Task: estimate the PBEsol result for Sc6NiGa5 (Cmmm, No. 65).
Answer: θD from the mean sound velocity 340.7 K

Q: What does PBEsol give for InGa4NAs4 (Cm, No. 8)?
A: The θD from the mean sound velocity is 323.2 K.

Task: estimate the PBEsol result for Ba3Sr2Pt (Immm).
Answer: θD from the mean sound velocity 123.0 K

Q: What does HSE06 give for Cs2ZnSnTe2Se2 (C2, No. 5)?
A: The θD from the mean sound velocity is 130.4 K.

Q: What does PBEsol give for RbCrSe2 (R-3m, No. 166)?
A: The θD from the mean sound velocity is 272.9 K.

Task: estimate the PBEsol result for TaMnCo2 (Fm-3m, No. 225).
Answer: θD from the mean sound velocity 392.2 K

Task: estimate the PBEsol result for Nb2MoGe2 (P4/mbm).
Answer: θD from the mean sound velocity 451.6 K

Q: What does PBEsol give for MgCdZn2Te4 (R3m)?
A: The θD from the mean sound velocity is 191.4 K.

Q: What does PBEsol give for Sr2ZnAl3 (Cm)?
A: The θD from the mean sound velocity is 342.0 K.

Task: estimate the PBEsol result for Pt3Cu4 (C2/m, No. 12).
Answer: θD from the mean sound velocity 301.7 K

Task: estimate the PBEsol result for Ta2MoN3 (Pmc21).
Answer: θD from the mean sound velocity 490.8 K

Task: estimate the r2SCAN result for KMgSbBr4Cl2 (C2, No. 5).
Answer: θD from the mean sound velocity 143.7 K

Task: estimate the PBEsol result for LaCuO3 (Ama2).
Answer: θD from the mean sound velocity 415.6 K

Task: estimate the PBEsol result for Hf2TiNi (P4/mmm, No. 123).
Answer: θD from the mean sound velocity 281.3 K

Task: estimate the MACE-MPA-0+D3(BJ) (machine-learned potential) result for ScAuSnS4 (Imma).
Answer: θD from the mean sound velocity 223.0 K

Task: estimate the MACE-MPA-0 (machine-learned potential) result for SrS6 (C2/c).
Answer: θD from the mean sound velocity 163.6 K